Crystal & Space group & System & Functional & Result \\
\hline
In$_{5}$Ga$_{2}$P$_{3}$Sb$_{4}$ & Cm, no. 8 & point defect Si$_{In}$ (site 3 of 5), substituted fraction x = 1/15 & DFT (r2SCAN) & a 7.508 Å; b lattice parameter 4.344 Å; c-axis lattice parameter 25.13 Å; ⟨d$_{NN}$⟩ (dopant site, 4-fold coordination) 2.591 Å; ΔV/V (per-atom volumes) -0.981 % \\
MgYAuAg & - & (110) thin film, approximately 7 Å thick, with Cu on the outermost Ag sites & DFT (r2SCAN) & density of states N(E) averaged over approximately E$_{F}$ ± 0.2 eV 0.592 states/eV per atom \\